First-principles data

According to HSE06 on r2SCAN+rVV10 geometries, few-layer MoSe<sub>2</sub> (4 layers, stacking order AbA CaC AcA CbC) (stacking notation starts at the bottom, capitals mark anions) (remark: not checked against measurements) has a mean electrostatic potential at the atomic positions in layer 2 referenced to that in layer 1 (bottom layer counted first) of 53.3 mV, a mean electrostatic potential at the atomic positions in layer 3 referenced to that in layer 2 (bottom layer counted first) of 0.0 mV and a mean electrostatic potential at the atomic positions in layer 4 referenced to that in layer 3 (bottom layer counted first) of -53.4 mV.

According to rev-vdW-DF2 with spin-orbit coupling, a 3-layer stack of MoSi2N4 in AbBcBbA BcCaCcB AbBcBbA stacking (stacking notation starts at the bottom, capitals mark anions) (remark: not checked against measurements) has a mean electrostatic potential at the atomic positions in layer 2 referenced to that in layer 1 (bottom layer counted first) of 133.6 mV and a mean electrostatic potential at the atomic positions in layer 3 referenced to that in layer 2 (bottom layer counted first) of -133.6 mV.